compound & symmetry & case & theory & remark & bulk modulus [GPa] & measured \\
\hline
YGaN$_{2}$ & P4/mmm, #123 & - & PET-OMat-S (machine-learned potential) & - & 146 & - \\
Fe$_{2}$CoMnB$_{2}$ & Fmm2, #42 & - & MACE-MPA-0 (machine-learned potential) & - & 174 & - \\
AgCdN & P$\bar{6}$m2, #187 & - & LDA & - & 107 & - \\
rutile NiF$_{2}$ & P4$_{2}$/mnm, #136 & - & SevenNet-l3i5 (machine-learned potential) & - & 118 & bulk modulus = 120.7 GPa (adiabatic) \\
ZrRu3C & Pm-3m & - & PET-OMat-S (machine-learned potential) & - & 249 & - \\
BaCrSb2 & I4/mmm & - & SevenNet-l3i5 (machine-learned potential) & doubtful: it relaxed to a cell whose proportions differ from the given one's by over 8% & 34 & - \\
YScGa$_{2}$O$_{6}$ & P2$_{1}$/c, #14 & - & MACE-MPA-0 (machine-learned potential) & - & 138 & - \\
Mg$_{5}$Zn$_{2}$O$_{7}$ & Immm, #71 & - & SevenNet-l3i5 (machine-learned potential) & - & 151 & - \\
CoCu & P$\bar{6}$m2, #187 & - & EAM (force field) & - & 141 & - \\
CsSnCl$_{3}$ & Pm$\bar{3}$m, #221 & lattice fixed to that of CsGeCl$_{3}$ & RPBE & - & 36 & - \\
B2 RuGa & - & - & PBEsol & - & 228 & - \\
diamond-cubic Ge & Fd$\bar{3}$m, #227 & - & r2SCAN & - & 72 & bulk modulus = 76.8 GPa \\